Computed values

* rhombohedral W₂Co₃Ni₃ in R32, rhombohedral: EAM (force field) C11 232.4 GPa, C12 182.1 GPa, C13 133.2 GPa, C33 252.8 GPa, C44 41.28 GPa
* rhombohedral SrZnSSe in R3m, rhombohedral: PBEsol (remark: doubtful: the cell is unstable against strain in DFT) C11 53.56 GPa, C12 90.33 GPa, C13 43.20 GPa, C33 103.4 GPa, C44 8.08 GPa
* rhombohedral CuZn₇ in R3̄m, rhombohedral: SevenNet-0 (machine-learned potential) C11 83.70 GPa, C12 75.97 GPa, C13 80.74 GPa, C33 88.41 GPa, C44 8.49 GPa, ω_max(Γ) of the simulation cell 185.9 cm⁻¹
* cubic NiRu in Pm3̄m, cubic: PET-OMat-S (machine-learned potential) (remark: doubtful: the cell is unstable against strain in DFT) C11 239.5 GPa, C12 266.1 GPa, C44 178.6 GPa
* Cu3Bi in P63/mmc: PET-OMAD-S (machine-learned potential) C11 88.84 GPa, C12 95.72 GPa, C13 82.49 GPa, C33 155.2 GPa, C44 30.82 GPa
* rhombohedral SrReF₆ in R3̄m, rhombohedral: PBEsol C11 70.19 GPa, C12 63.13 GPa, C13 41.18 GPa, C33 129.5 GPa, C44 15.74 GPa, largest on-site spin moment 1.688 Bohr magnetons
* hexagonal Ni₇CuIn₄ in P6̄m2, hexagonal: MACE-MPA-0 (machine-learned potential) C11 165.7 GPa, C12 187.4 GPa, C13 52.20 GPa, C33 255.5 GPa, C44 18.49 GPa
* cubic NiHg₃ in Pm3̄m, cubic: PET-OMat-S (machine-learned potential) C11 79.83 GPa, C12 72.40 GPa, C44 0.27 GPa
* cubic Pb₃HgTe₄ in P4̄3m, cubic: GFN1-xTB (tight binding) C11 55.79 GPa, C12 44.43 GPa, C44 -10.04 GPa
* Ac2SeTeBr2 in P-3m1: SevenNet-l3i5 (machine-learned potential) (remark: doubtful: the cell is unstable against strain in DFT) C11 59.53 GPa, C12 95.05 GPa, C13 24.64 GPa, C33 40.24 GPa, C44 15.06 GPa
* tetragonal Rh₂CoAs in I4/mmm, tetragonal: PBEsol (remark: doubtful: the cell is unstable against strain in DFT) C11 209.5 GPa, C12 275.8 GPa, C13 187.3 GPa, C33 321.9 GPa, C44 90.83 GPa
* trigonal Pt₂Co₃ in P3̄m1, trigonal: SevenNet-0 (machine-learned potential) C11 -297.0 GPa, C12 650.3 GPa, C13 74.99 GPa, C33 303.5 GPa, C44 -257.3 GPa
* hexagonal Hf₅Ta in P6̄2m, hexagonal: PBEsol (remark: doubtful: the cell is unstable against strain in DFT) C11 117.6 GPa, C12 158.4 GPa, C13 85.71 GPa, C33 222.2 GPa, C44 32.25 GPa
* trigonal Ag₂Co₂TiSe₆ in P3̄1m, trigonal: MACE-MPA-0 (machine-learned potential) C11 79.89 GPa, C12 45.80 GPa, C13 48.98 GPa, C33 68.49 GPa, C44 -2.18 GPa
* NaBe4As3 in P4/mmm: r2SCAN (remark: doubtful: the cell is unstable against strain in DFT) C11 157.5 GPa, C12 2.69 GPa, C13 16.09 GPa, C33 81.37 GPa, C44 -8.35 GPa
* tetragonal Bi₂S₂Te in I4/mmm, tetragonal: SevenNet-0 (machine-learned potential) (remark: doubtful: the cell is unstable against strain in DFT) C11 63.04 GPa, C12 56.63 GPa, C13 35.89 GPa, C33 85.87 GPa, C44 -3.86 GPa